gaseous CFBr2I, name: dibromofluoroiodomethane; binary-encounter-Bethe (BEB) theory on Hartree-Fock orbitals with an ωB97M-V threshold (remark: not checked against measurements); total electron ionization (EI) cross-section maximum: 14.6 Å²; electron energy at the peak of the ionisation cross section: 67 eV
gaseous Ir(SiH3), name: (silyl)iridium; binary-encounter-Bethe (BEB) theory on Hartree-Fock orbitals with an ωB97M-V threshold (remark: not checked against measurements; Hartree-Fock's electronic state may differ from DFT's); total electron ionization (EI) cross-section maximum: 11.4 Å²; electron energy at the peak of the ionisation cross section: 62 eV
gaseous AuF2, name: gold difluoride; binary-encounter-Bethe (BEB) theory on Hartree-Fock orbitals with an ωB97M-V threshold (remark: not checked against measurements; its ionization threshold is unsure; Hartree-Fock's electronic state may differ from DFT's); total electron ionization (EI) cross-section maximum: 6.65 Å²; electron energy at the peak of the ionisation cross section: 108 eV
gaseous PdMe, name: methylpalladium; binary-encounter-Bethe (BEB) theory on Hartree-Fock orbitals with an ωB97M-V threshold (remark: not checked against measurements; Hartree-Fock's electronic state may differ from DFT's); total electron ionization (EI) cross-section maximum: 9.13 Å²; electron energy at the peak of the ionisation cross section: 76 eV
gaseous IrI(CO), name: carbonyliodoiridium; binary-encounter-Bethe (BEB) theory on Hartree-Fock orbitals with an ωB97M-V threshold (remark: not checked against measurements; Hartree-Fock's electronic state may differ from DFT's; a ground state's spin is unsure); total electron ionization (EI) cross-section maximum: 13.4 Å²; electron energy at the peak of the ionisation cross section: 65 eV
gaseous Sn(NEtMe), name: (ethylmethylamido)tin; binary-encounter-Bethe (BEB) theory on Hartree-Fock orbitals with an ωB97M-V threshold (remark: not checked against measurements); total electron ionization (EI) cross-section maximum: 15.1 Å²; electron energy at the peak of the ionisation cross section: 64 eV
gaseous RuO2H2, name: dihydridodioxoruthenium; binary-encounter-Bethe (BEB) theory on Hartree-Fock orbitals with an ωB97M-V threshold (remark: not checked against measurements; its ionization threshold is unsure; Hartree-Fock's electronic state may differ from DFT's); total electron ionization (EI) cross-section maximum: 7.32 Å²; electron energy at the peak of the ionisation cross section: 94 eV
gaseous RuH(PF3)4, name: hydridotetrakis(trifluorophosphine)ruthenium; binary-encounter-Bethe (BEB) theory on Hartree-Fock orbitals with an ωB97M-V threshold (remark: not checked against measurements; Hartree-Fock's electronic state may differ from DFT's); total electron ionization (EI) cross-section maximum: 23.6 Å²; electron energy at the peak of the ionisation cross section: 112 eV
gaseous Ta(O)H, name: hydridooxotantalum; binary-encounter-Bethe (BEB) theory on Hartree-Fock orbitals with an ωB97M-V threshold (remark: not checked against measurements; Hartree-Fock's electronic state may differ from DFT's; a ground state's spin is unsure); total electron ionization (EI) cross-section maximum: 6.91 Å²; electron energy at the peak of the ionisation cross section: 70 eV
gaseous SnHF, name: fluorohydridotin; binary-encounter-Bethe (BEB) theory on Hartree-Fock orbitals with an ωB97M-V threshold; total electron ionization (EI) cross-section maximum: 5.18 Å²
gaseous Ru(PhEt)(chd), name: (1,3-cyclohexadiene)(ethylbenzene)ruthenium; binary-encounter-Bethe (BEB) theory on Hartree-Fock orbitals with an ωB97M-V threshold (remark: not checked against measurements; Hartree-Fock's electronic state may differ from DFT's); total electron ionization (EI) cross-section maximum: 38.2 Å²; electron energy at the peak of the ionisation cross section: 74 eV
gaseous SF2Br, name: bromodifluorosulfur; binary-encounter-Bethe (BEB) theory on Hartree-Fock orbitals with an ωB97M-V threshold (remark: not checked against measurements); total electron ionization (EI) cross-section maximum: 8.05 Å²; electron energy at the peak of the ionisation cross section: 88 eV
gaseous Ru(OMe)2, name: dimethoxoruthenium; binary-encounter-Bethe (BEB) theory on Hartree-Fock orbitals with an ωB97M-V threshold (remark: not checked against measurements; Hartree-Fock's electronic state may differ from DFT's); total electron ionization (EI) cross-section maximum: 13.5 Å²; electron energy at the peak of the ionisation cross section: 85 eV
gaseous Sn(NHMe)4, name: tetrakis(methylamido)tin; binary-encounter-Bethe (BEB) theory on Hartree-Fock orbitals with an ωB97M-V threshold (remark: not checked against measurements); total electron ionization (EI) cross-section maximum: 24.6 Å²; electron energy at the peak of the ionisation cross section: 74 eV
gaseous SiHMeCl2, name: dichloro(methyl)silane; binary-encounter-Bethe (BEB) theory on Hartree-Fock orbitals with an ωB97M-V threshold (remark: not checked against measurements); total electron ionization (EI) cross-section maximum: 12.0 Å²; electron energy at the peak of the ionisation cross section: 70 eV
gaseous HfCl3(Me-amd), name: trichloro(N,N'-dimethylacetamidinato)hafnium; binary-encounter-Bethe (BEB) theory on Hartree-Fock orbitals with an ωB97M-V threshold (remark: not checked against measurements; Hartree-Fock's electronic state may differ from DFT's); total electron ionization (EI) cross-section maximum: 25.8 Å²; electron energy at the peak of the ionisation cross section: 76 eV
gaseous BH(NH2)2, name: diaminoborane; binary-encounter-Bethe (BEB) theory on Hartree-Fock orbitals with an ωB97M-V threshold (remark: not checked against measurements); total electron ionization (EI) cross-section maximum: 7.26 Å²; electron energy at the peak of the ionisation cross section: 78 eV
gaseous AlCl2(OEt), name: dichloro(ethoxo)aluminium; binary-encounter-Bethe (BEB) theory on Hartree-Fock orbitals with an ωB97M-V threshold (remark: not checked against measurements); total electron ionization (EI) cross-section maximum: 15.2 Å²; electron energy at the peak of the ionisation cross section: 75 eV
gaseous In(OiPr), name: isopropoxoindium; binary-encounter-Bethe (BEB) theory on Hartree-Fock orbitals with an ωB97M-V threshold (remark: not checked against measurements); total electron ionization (EI) cross-section maximum: 13.7 Å²; electron energy at the peak of the ionisation cross section: 78 eV
gaseous AlH(NH3), name: amminehydridoaluminium; binary-encounter-Bethe (BEB) theory on Hartree-Fock orbitals with an ωB97M-V threshold (remark: not checked against measurements); total electron ionization (EI) cross-section maximum: 8.20 Å²; electron energy at the peak of the ionisation cross section: 50 eV
gaseous Ta(OEt)3, name: triethoxotantalum; binary-encounter-Bethe (BEB) theory on Hartree-Fock orbitals with an ωB97M-V threshold (remark: not checked against measurements; Hartree-Fock's electronic state may differ from DFT's); total electron ionization (EI) cross-section maximum: 25.8 Å²; electron energy at the peak of the ionisation cross section: 77 eV
gaseous FeCl2(CO)3, name: tricarbonyldichloroiron; binary-encounter-Bethe (BEB) theory on Hartree-Fock orbitals with an ωB97M-V threshold (remark: not checked against measurements; Hartree-Fock's electronic state may differ from DFT's; a ground state's spin is unsure); total electron ionization (EI) cross-section maximum: 16.4 Å²; electron energy at the peak of the ionisation cross section: 86 eV
gaseous Nb(NtBu)Br3, name: tribromo(tert-butylimido)niobium; binary-encounter-Bethe (BEB) theory on Hartree-Fock orbitals with an ωB97M-V threshold (remark: not checked against measurements; Hartree-Fock's electronic state may differ from DFT's); total electron ionization (EI) cross-section maximum: 27.1 Å²; electron energy at the peak of the ionisation cross section: 70 eV
gaseous PdOF, name: fluorooxopalladium; binary-encounter-Bethe (BEB) theory on Hartree-Fock orbitals with an ωB97M-V threshold (remark: not checked against measurements; Hartree-Fock's electronic state may differ from DFT's); total electron ionization (EI) cross-section maximum: 6.85 Å²; electron energy at the peak of the ionisation cross section: 105 eV